Simulation summary

Q: What does GGA-PBEsol give for Ti3In5 in Pmmm (remark: without LO-TO splitting)?
A: The highest zone-center phonon frequency is 266 cm⁻¹.

Q: What does PET-MAD-S 1.6 (machine-learned potential) give for Ag3HF2 in P-3m1 (remark: without LO-TO splitting)?
A: The highest zone-center phonon frequency is 464 cm⁻¹.

Task: estimate the rev-vdW-DF2 result for 1T-HfSe2 in P-3m1 (-0.5% [11-20] uniaxial strain) (remark: without LO-TO splitting).
Answer: highest zone-center phonon frequency 216 cm⁻¹

Task: estimate the GGA-PBEsol result for TiNi2In in Fm-3m (remark: without LO-TO splitting).
Answer: highest zone-center phonon frequency 223 cm⁻¹